| Crystal | Space group | System | Theory | Remark | Result |
|---|---|---|---|---|---|
| TiWSi<sub>2</sub>O<sub>8</sub> | Imm2, no. 44 | 1 + 1 superlattice | PBEsol+SOC | - | DOS within ~0.4 eV of E<sub>F</sub> 0.338 states/eV per atom; maximum site-projected spin moment 0.245 μ_B; largest magnitude of the atomic orbital moment μ<sub>L</sub> 0.006 μ_B |
| NbS<sub>2</sub> | R3m, no. 160 | - | rVV10 | - | DOS within ~0.4 eV of E<sub>F</sub> 0.611 states/eV per atom |
| ordered Zr<sub>0.5</sub>Ti<sub>0.5</sub>Ge<sub>2</sub> | F222, no. 22 | 1 + 1 superlattice | mBEEF | - | DOS within ~0.4 eV of E<sub>F</sub> 0.361 states/eV per atom |
| BaCuAs | P6<sub>3</sub>/mmc, no. 194 | - | vdW-DF2 | - | DOS within ~0.4 eV of E<sub>F</sub> 0.144 states/eV per atom |
| NbMoS<sub>4</sub> | R-3m, no. 166 | 2 + 2 superlattice | r2SCAN-L | - | DOS within ~0.4 eV of E<sub>F</sub> 0.517 states/eV per atom |
| YCoFeSiGe | Pmn2<sub>1</sub>, no. 31 | 2 + 2 superlattice | r2SCAN-L | - | DOS within ~0.4 eV of E<sub>F</sub> 0.580 states/eV per atom |
| MoPd<sub>2</sub> | I4/mmm, no. 139 | - | DFT (PBEsol) | - | DOS within ~0.4 eV of E<sub>F</sub> 0.744 states/eV per atom; VRH shear modulus G 106.4 GPa; Young's modulus (Voigt–Reuss–Hill average) 277.1 GPa; C<sub>11</sub> 422.8 GPa; C<sub>12</sub> 104.0 GPa; C<sub>13</sub> 173.4 GPa |
| Fe2Co4ZnSi | P4/mmm | 1 + 1 superlattice | r2SCAN-L | - | DOS within ~0.4 eV of E<sub>F</sub> 0.341 states/eV per atom; spin polarization near E<sub>F</sub> 20.97 %; maximum site-projected spin moment 2.782 μ_B |
| Y<sub>3</sub>AsTe<sub>2</sub> | P-3m1, no. 164 | - | MS-PBEl | - | DOS within ~0.4 eV of E<sub>F</sub> 0.467 states/eV per atom |
| AuAlSn | Pmmn, no. 59 | 2 + 2 superlattice | DFT (r2SCAN) | - | DOS within ~0.4 eV of E<sub>F</sub> 0.297 states/eV per atom |
| TaNbV4 | F-43m | - | DFT (r2SCAN) | - | DOS within ~0.4 eV of E<sub>F</sub> 1.361 states/eV per atom |
| cubic BaPbO3 | Pm-3m | - | DFT (LDA) | - | DOS within ~0.4 eV of E<sub>F</sub> 0.499 states/eV per atom |
| CuAsSe | Pnma, no. 62 | - | DFT (PBEsol) | - | DOS within ~0.4 eV of E<sub>F</sub> 0.160 states/eV per atom |
| ordered Cd<sub>0.5</sub>Hg<sub>0.5</sub>Te | P4/nmm, no. 129 | 2 + 2 superlattice | hybrid DFT (HSE06) | - | DOS within ~0.4 eV of E<sub>F</sub> 0.430 states/eV per atom |
| Ta<sub>2</sub>Pd | I4/mcm, no. 140 | - | TM | - | DOS within ~0.4 eV of E<sub>F</sub> 0.862 states/eV per atom |
| Rh2PtTi4 | R-3m | - | r2SCAN-L | - | DOS within ~0.4 eV of E<sub>F</sub> 1.179 states/eV per atom |
| TaPtSe3Te | P3m1 | - | HISS | - | DOS within ~0.4 eV of E<sub>F</sub> 0.269 states/eV per atom |
| Ti2Mo2GeSi | P4mm | - | DFT (PBEsol) | - | DOS within ~0.4 eV of E<sub>F</sub> 0.853 states/eV per atom |
| ScNbCN | P-6m2, no. 187 | 2 + 2 superlattice | TPSS | - | DOS within ~0.4 eV of E<sub>F</sub> 0.359 states/eV per atom |
| NaPoSeS | I-4m2 | 1 + 1 superlattice | MS2 | doubtful | DOS within ~0.4 eV of E<sub>F</sub> 0.256 states/eV per atom |
| TaN | P63/mmc | - | hybrid DFT (HSE06) | - | DOS within ~0.4 eV of E<sub>F</sub> 0.120 states/eV per atom |
| A15 V<sub>3</sub>Pt | - | - | GAM | - | DOS within ~0.4 eV of E<sub>F</sub> 1.327 states/eV per atom |
| ordered TiMg<sub>0.5</sub>Zn<sub>0.5</sub>Ga | P-6m2, no. 187 | 1 + 1 superlattice | HSEsol | - | DOS within ~0.4 eV of E<sub>F</sub> 0.324 states/eV per atom |
| TaSi2 | Fddd | - | optB86b-vdW | - | DOS within ~0.4 eV of E<sub>F</sub> 0.283 states/eV per atom |